Task: estimate the r²SCAN+rVV10 result for Au-197 Moessbauer spectrometry of Au2 Bi1 Sb1 (Pmmn, no. 59).
Answer: Mössbauer quadrupole splitting of gold -1.00 mm/s, main component Vzz of the EFG tensor at Au -9.28 ×10²¹ V/m² and quadrupole asymmetry parameter for gold 0.26

Q: What does r²SCAN+rVV10 give for Au-197 Moessbauer spectrometry of Au1 Bi3 Ni1 (P21/m, no. 11)?
A: The Mössbauer quadrupole splitting of gold is -1.11 mm/s, the main component Vzz of the EFG tensor at Au is -10.5 ×10²¹ V/m² and the quadrupole asymmetry parameter for gold is 0.04.

Task: estimate the DFT (r2SCAN) result for Ir-193 Moessbauer spectrometry of Ir1 Te1 Y4 (Pnma, no. 62).
Answer: Mössbauer quadrupole splitting of iridium 3.09 mm/s, main component Vzz of the EFG tensor at Ir 19.9 ×10²¹ V/m² and quadrupole asymmetry parameter for iridium 0.18

Q: What does DFT (r2SCAN) give for the 193Ir Mössbauer spectrum of Mg3IrAg2 (Cmmm)?
A: The Mössbauer quadrupole splitting of iridium is 0.71 mm/s, the main component Vzz of the EFG tensor at Ir is 4.59 ×10²¹ V/m² and the quadrupole asymmetry parameter for iridium is 0.20.

Q: What does DFT (r2SCAN) give for Au-197 Moessbauer spectrometry of Au2 Sc1 Y2 (P4/mbm, no. 127)?
A: The Mössbauer quadrupole splitting of gold is 2.71 mm/s, the main component Vzz of the EFG tensor at Au is 25.6 ×10²¹ V/m² and the quadrupole asymmetry parameter for gold is 0.00.

Task: estimate the DFT (r2SCAN) result for Ir-193 Moessbauer spectrometry of Ir1 N1 Si1 Sr1 (P4/nmm, no. 129).
Answer: Mössbauer quadrupole splitting of iridium 4.98 mm/s, main component Vzz of the EFG tensor at Ir 32.3 ×10²¹ V/m² and quadrupole asymmetry parameter for iridium 0.00

Task: estimate the DFT (r2SCAN) result for Au-197 Moessbauer spectrometry of Au1 Cu2 (Pnma, no. 62).
Answer: Mössbauer quadrupole splitting of gold 0.27 mm/s

Q: What does DFT (r2SCAN) give for Au-197 Moessbauer spectrometry of Au1 Hf1 N1 (R-3m, no. 166)?
A: The Mössbauer quadrupole splitting of gold is -1.11 mm/s, the main component Vzz of the EFG tensor at Au is -10.4 ×10²¹ V/m² and the quadrupole asymmetry parameter for gold is 0.00.

Task: estimate the r²SCAN+rVV10 result for Au-197 Moessbauer spectrometry of Ag1 Au1 Se3 Te1 (P21/m, no. 11).
Answer: Mössbauer quadrupole splitting of gold 2.29 mm/s, main component Vzz of the EFG tensor at Au 21.6 ×10²¹ V/m² and quadrupole asymmetry parameter for gold 0.04

Task: estimate the DFT (r2SCAN) result for the 193Ir Mössbauer spectrum of AgMgIrF6 (P-31c).
Answer: Mössbauer quadrupole splitting of iridium -0.56 mm/s, main component Vzz of the EFG tensor at Ir -3.60 ×10²¹ V/m² and quadrupole asymmetry parameter for iridium 0.00

Task: estimate the DFT (r2SCAN) result for Ir-193 Moessbauer spectrometry of Al2 Ir2 Mn2 Ta1 V1 (P-4m2, no. 115).
Answer: Mössbauer quadrupole splitting of iridium -0.09 mm/s, main component Vzz of the EFG tensor at Ir -0.57 ×10²¹ V/m² and quadrupole asymmetry parameter for iridium 0.70

Q: What does DFT (r2SCAN) give for Ir-193 Moessbauer spectrometry of Ir2 Ni1 Ru1 (Pmmm, no. 47)?
A: The Mössbauer quadrupole splitting of iridium is 0.70 mm/s, the main component Vzz of the EFG tensor at Ir is 4.32 ×10²¹ V/m² and the quadrupole asymmetry parameter for iridium is 0.56.

Task: estimate the DFT (r2SCAN) result for Ir-193 Moessbauer spectrometry of Ir1 Lu1 O6 Sr3 (R-3c, no. 167).
Answer: Mössbauer quadrupole splitting of iridium 0.66 mm/s, main component Vzz of the EFG tensor at Ir 4.31 ×10²¹ V/m² and quadrupole asymmetry parameter for iridium 0.00

Q: What does DFT (r2SCAN) give for Au-197 Moessbauer spectrometry of Au1 In2 La1 Pt1 (P4/nmm, no. 129)?
A: The Mössbauer quadrupole splitting of gold is -0.58 mm/s, the main component Vzz of the EFG tensor at Au is -5.50 ×10²¹ V/m² and the quadrupole asymmetry parameter for gold is 0.00.

Task: estimate the DFT (r2SCAN) result for Ir-193 Moessbauer spectrometry of Dy7 Ir2 Te2 (Imm2, no. 44).
Answer: Mössbauer quadrupole splitting of iridium 4.17 mm/s, main component Vzz of the EFG tensor at Ir 26.1 ×10²¹ V/m² and quadrupole asymmetry parameter for iridium 0.48

Q: What does DFT (r2SCAN) give for Au-197 Moessbauer spectrometry of Au1 Ca2 Rh3 Sn4 (P-4m2, no. 115)?
A: The Mössbauer quadrupole splitting of gold is 1.24 mm/s, the main component Vzz of the EFG tensor at Au is 11.7 ×10²¹ V/m² and the quadrupole asymmetry parameter for gold is 0.00.

Task: estimate the DFT (r2SCAN) result for the 193Ir Mössbauer spectrum of La3IrAl3Si2 (P-62m).
Answer: Mössbauer quadrupole splitting of iridium 0.14 mm/s, main component Vzz of the EFG tensor at Ir 0.91 ×10²¹ V/m² and quadrupole asymmetry parameter for iridium 0.00

Task: estimate the DFT (r2SCAN) result for Ir-193 Moessbauer spectrometry of Ba3 Ir4 Si16 (I4/mmm, no. 139).
Answer: Mössbauer quadrupole splitting of iridium -1.51 mm/s, main component Vzz of the EFG tensor at Ir -9.60 ×10²¹ V/m² and quadrupole asymmetry parameter for iridium 0.34

Q: What does DFT (r2SCAN) give for Ir-193 Moessbauer spectrometry of Ir1 La2 Zn1 (Amm2, no. 38)?
A: The Mössbauer quadrupole splitting of iridium is 4.10 mm/s, the main component Vzz of the EFG tensor at Ir is 23.7 ×10²¹ V/m² and the quadrupole asymmetry parameter for iridium is 0.87.

Task: estimate the DFT (r2SCAN) result for Ir-193 Moessbauer spectrometry of Ga3 Ir1 Ni4 Y2 (P-4m2, no. 115).
Answer: Mössbauer quadrupole splitting of iridium -1.63 mm/s, main component Vzz of the EFG tensor at Ir -10.6 ×10²¹ V/m² and quadrupole asymmetry parameter for iridium 0.00

Task: estimate the DFT (r2SCAN) result for Ir-193 Moessbauer spectrometry of Al1 Ir2 Mg2 (Immm, no. 71).
Answer: Mössbauer quadrupole splitting of iridium -6.50 mm/s, main component Vzz of the EFG tensor at Ir -41.9 ×10²¹ V/m² and quadrupole asymmetry parameter for iridium 0.18

Q: What does DFT (r2SCAN) give for Ir-193 Moessbauer spectrometry of Ir2 La3 (R-3c, no. 167)?
A: The Mössbauer quadrupole splitting of iridium is -1.73 mm/s, the main component Vzz of the EFG tensor at Ir is -11.2 ×10²¹ V/m² and the quadrupole asymmetry parameter for iridium is 0.00.

Q: What does DFT (r2SCAN) give for the 193Ir Mössbauer spectrum of W3Ir2N (P4132)?
A: The Mössbauer quadrupole splitting of iridium is 0.56 mm/s, the main component Vzz of the EFG tensor at Ir is 3.64 ×10²¹ V/m² and the quadrupole asymmetry parameter for iridium is 0.00.

Task: estimate the DFT (r2SCAN) result for the 197Au Mössbauer spectrum of La2AuIn7 (P4mm).
Answer: Mössbauer quadrupole splitting of gold -0.03 mm/s, main component Vzz of the EFG tensor at Au -0.27 ×10²¹ V/m² and quadrupole asymmetry parameter for gold 0.00